{"compound": "monoclinic ScInSi2O7", "space_group": "C2, No. 5", "system": "lead at the indium position (PbIn), on 1 of 4 sublattice sites", "method": "PBE", "remark": "doubtful: it includes the strain energy of another functional's geometry", "substitution energy [eV]": 2.1}
{"compound": "trigonal In4Se3S", "space_group": "P3m1, No. 156", "system": "cadmium at the indium position (CdIn) (site 2 of 4), on 1 of 16 sublattice sites", "method": "PET-OMat-S+D3(BJ) (machine-learned potential)", "substitution energy [eV]": 0.6}
{"compound": "tetragonal YSc2InN4", "space_group": "I-4m2, No. 119", "system": "silicon at the indium position (SiIn), on 1 of 4 sublattice sites", "method": "PBE", "substitution energy [eV]": -0.4}
{"compound": "PbFBr", "space_group": "P4/nmm", "system": "Te substituting for Br, 1 in 8", "method": "MACE-MPA-0 (machine-learned potential)", "substitution energy [eV]": 1.9}
{"compound": "trigonal Mo2S3Se", "space_group": "P3m1, No. 156", "system": "chlorine at the sulfur position (ClS) (site 3 of 3), on 1 of 12 sublattice sites", "method": "PET-OMat-S+D3(BJ) (machine-learned potential)", "substitution energy [eV]": 0.5}
{"compound": "sinoite (disilicon dinitride oxide)", "system": "aluminum at the silicon position (AlSi), on 1 of 12 sublattice sites", "method": "PET-OMat-S (machine-learned potential)", "substitution energy [eV]": 0.5}
{"compound": "NbMo3C2N2", "space_group": "P3m1", "system": "P substituting for N (next to 3 Mo and 3 Nb), under +1.2% of biaxial strain in the (0001) plane, 1 in 8", "method": "PBE", "substitution energy [eV]": 1.6}
{"compound": "cubic lithium zinc nitride", "space_group": "F-43m, No. 216", "system": "mercury at the lithium position (HgLi), on 1 of 16 sublattice sites", "method": "PBE+D3(BJ)", "remark": "doubtful: it includes the strain energy of another functional's geometry", "substitution energy [eV]": 5.4}
{"compound": "rhombohedral InGaSbAs", "space_group": "R3m, No. 160", "system": "cadmium at the indium position (CdIn), on 1 of 7 sublattice sites", "method": "PBEsol", "remark": "doubtful", "substitution energy [eV]": 0.3}
{"compound": "hexagonal Ti2Ga", "space_group": "P6_3/mmc, No. 194", "system": "zinc at the gallium position (ZnGa), on 1 of 12 sublattice sites", "method": "PET-OMat-S (machine-learned potential)", "substitution energy [eV]": 0.8}
{"compound": "pyrite-type PtSb2", "space_group": "Pa-3", "system": "Au substituting for Pt, 1 in 8", "method": "PET-OMat-S (machine-learned potential)", "substitution energy [eV]": 1.1}
{"compound": "Zn2PBr", "space_group": "P3m1", "system": "Si substituting for P, 1 in 9", "method": "PET-MAD-S 1.6 (machine-learned potential)", "substitution energy [eV]": 2.1}
{"compound": "trigonal In3NAs2", "space_group": "P3m1, No. 156", "system": "sulfur at the nitrogen position (SN), on 1 of 4 sublattice sites", "method": "PBEsol", "substitution energy [eV]": -2.6}
{"compound": "trigonal CdZn2S2Te", "space_group": "P3m1, No. 156", "system": "chlorine at the sulfur position (ClS) (site 1 of 4), on 1 of 12 sublattice sites", "method": "PBEsol", "substitution energy [eV]": 0.9}
{"compound": "trigonal TaSiC2", "space_group": "P3m1, No. 156", "system": "gallium at the silicon position (GaSi) (site 2 of 3), on 1 of 12 sublattice sites", "method": "PBE", "substitution energy [eV]": 1.4}
{"compound": "Ga3P2As", "space_group": "P3m1", "system": "Fe substituting for Ga (next to 4 P), 1 in 12", "method": "PBE", "remark": "doubtful", "substitution energy [eV]": 1.6}
{"compound": "orthorhombic Hf2CSi", "space_group": "Pmn2_1, No. 31", "system": "antimony at the silicon position (SbSi), on 1 of 8 sublattice sites", "method": "PBEsol", "substitution energy [eV]": 0.2}
{"compound": "trigonal NbSi3C4", "space_group": "P3m1, No. 156", "system": "yttrium at the niobium position (YNb), on 1 of 4 sublattice sites", "method": "PET-OMat-S (machine-learned potential)", "substitution energy [eV]": 0.5}
{"compound": "In2GaAl2N5", "space_group": "R3m", "system": "Pb substituting for In (site 2 of 2), 1 in 6", "method": "PBE", "remark": "doubtful: it includes the strain energy of another functional's geometry", "substitution energy [eV]": 2.5}
{"compound": "orthorhombic Ti3Ta2Si3", "space_group": "Ama2, No. 40", "system": "arsenic at the silicon position (AsSi) (site 3 of 3), on 1 of 12 sublattice sites", "method": "r²SCAN", "substitution energy [eV]": 0.0}
{"compound": "ScCo2Si2", "space_group": "I4/mmm", "system": "Pt substituting for Co, 1 in 10", "method": "PBE", "remark": "doubtful: it includes the strain energy of another functional's geometry", "substitution energy [eV]": -0.4}
{"compound": "hexagonal Zr3Nb2Ga3", "space_group": "P6_3/mcm, No. 193", "system": "tin at the gallium position (SnGa), on 1 of 12 sublattice sites", "method": "PBEsol", "substitution energy [eV]": 0.0}
{"compound": "orthorhombic Sc3InN4", "space_group": "Cmmm, No. 65", "system": "mercury at the indium position (HgIn), on 1 of 4 sublattice sites", "method": "LDA", "substitution energy [eV]": 3.2}
{"compound": "NaTiO2", "space_group": "R3m", "system": "Zr substituting for Ti, 1 in 7", "method": "PBEsol", "substitution energy [eV]": 0.0}
{"compound": "rhombohedral Zr2Rh2BiSb", "space_group": "R3m, No. 160", "system": "tin at the bismuth position (SnBi), on 1 of 4 sublattice sites", "method": "r²SCAN", "remark": "doubtful: it includes the strain energy of another functional's geometry", "substitution energy [eV]": 0.1}
{"compound": "tetragonal Ni3CuAl4", "space_group": "P4/mmm, No. 123", "system": "platinum at the nickel position (PtNi) (site 2 of 3), on 1 of 12 sublattice sites", "method": "SevenNet-l3i5 (machine-learned potential)", "remark": "doubtful: it relaxed to a cell whose proportions differ from the given one's by over 8%", "substitution energy [eV]": -0.5}
{"compound": "tetragonal copper monoxide", "space_group": "P4_2/mmc, No. 131", "system": "fluorine at the oxygen position (FO), on 1 of 16 sublattice sites", "method": "PBE", "substitution energy [eV]": -0.5}
{"compound": "tetragonal GeCS4", "space_group": "I-4, No. 82", "system": "indium at the germanium position (InGe), on 1 of 5 sublattice sites", "method": "LDA", "remark": "doubtful", "substitution energy [eV]": 0.4}
{"compound": "PdSe2", "space_group": "Pa-3", "system": "Co substituting for Pd, 1 in 8", "method": "optB88-vdW", "remark": "doubtful: it includes the strain energy of another functional's geometry", "substitution energy [eV]": 0.1}
{"compound": "rocksalt hafnium(IV) carbide", "space_group": "Fm-3m, No. 225", "system": "silicon at the carbon position (SiC), on 1 of 27 sublattice sites", "method": "PET-OMAD-S (machine-learned potential)", "substitution energy [eV]": 2.8}
{"compound": "rhombohedral ScInGa2O6", "space_group": "R3, No. 146", "system": "tin at the indium position (SnIn), on 1 of 4 sublattice sites", "method": "MACE-MPA-0 (machine-learned potential)", "substitution energy [eV]": 0.0}
{"compound": "tetragonal InAlPSb", "space_group": "P-4m2, No. 115", "system": "silicon at the phosphorus position (SiP) (next to 4 Al), on 1 of 8 sublattice sites", "method": "LDA", "remark": "doubtful: it includes the strain energy of another functional's geometry", "substitution energy [eV]": 1.6}